Calculated properties

Calculations on CdSn2ZnO4 (Imm2) with r2SCAN+rVV10 yield a lattice parameter a of 5.433 Å, a b lattice parameter of 5.601 Å, a lattice parameter c of 8.616 Å, a density of 6.070 g/cm³ and a mean nearest-neighbor separation of 2.088 Å.
With TASK, we obtain for Mg2CaS3 (C2/m, #12) a harmonic mean of the directional hole effective masses of 0.610 m_e.
With G0W0+BSE, we obtain for TiZrK2O6 (Cm, #8) (uniaxial [100] strain of +1.6%) a binding energy of the lowest Q = 0 exciton of 1.001 eV, a photon energy of the first optically allowed exciton resonance of 3.571 eV and a refractive index n at 589 nm with electron-hole interaction of 2.017.
Calculations on MnBaP (P4/nmm, #129) with DFT (LDA) yield a magnetization M of 0.39 μB per atom.
Calculations on Hg5MgS6 (C222, #21) with PBEsol+D3 (remark: doubtful: the gap is so narrow that the bands may be inverted) yield an electron band mass of 0.04 m_e.
With DFT-HSE06, we obtain for Na2Cs4SbP (P-6m2, #187) a cell volume per atom of 42.8 Å³ per atom.
Calculations on Zr2Sn (Pnma) with DFT-r2SCAN yield a cell volume per atom of 22.3 Å³ per atom.
With mBJ, we obtain for NaCaTlSn (F-43m) (remark: doubtful: the gap is so narrow that the bands may be inverted) an electron band mass of 0.13 m_e.
With PBEsol+DMFT, we obtain for TiRhCuSn (F-43m) a largest paramagnetic-state d-shell local moment at long times of 0.099 Bohr magnetons, a largest instantaneous d-electron local moment of 1.615 Bohr magnetons and a mass enhancement factor of 1.150.
With PET-OMat-S (machine-learned potential), we obtain for Hg2Zn6S6TeSe (Imm2, #44) (under biaxial strain of +1.6% in the (001) plane) a strain energy Es of 2.499 meV per atom and a mean biaxial stress (tension positive) of 1.049 GPa.
With DFT-r2SCAN, we obtain for Ir3Ti4 (R-3, #148) a formation energy from the elements of -0.85 eV per atom.
With DFT-r2SCAN, we obtain for Na2CsCl3 (P-3m1, #164) a harmonic mean of the directional hole effective masses of 1.413 m_e, a modulus of rigidity (Hill average) of 11.90 GPa, an E_VRH of 30.20 GPa, an elastic constant C11 of 32.86 GPa and an elastic constant C12 of 12.83 GPa.
With DFT-PBEsol, we obtain for Al2CuIr2MnZr2 (Fmm2, #42) a density of states within about 0.4 eV of the Fermi energy of 0.547 states/eV per atom.
With PBEsol+DMFT, we obtain for CrPt5 (Pm) (-1.2% uniaxial strain along [010]) a largest paramagnetic-state d-shell local moment at long times of 3.271 Bohr magnetons and a largest instantaneous d-electron local moment of 3.574 Bohr magnetons.
Calculations on Pt5Mo (P4/mmm, #123) (constrained to the CrPt5 lattice) with DFT (LDA) yield a density of states within about 0.2 eV of the Fermi energy of 1.135 states/eV per atom.
Calculations on Al4Ga2P5As (P3m1, #156) (under biaxial strain of -3% in the (0001) plane) with PET-OMAD-S (machine-learned potential) yield a strain energy Es of 20.85 meV per atom and a mean biaxial stress (tension positive) of -5.565 GPa.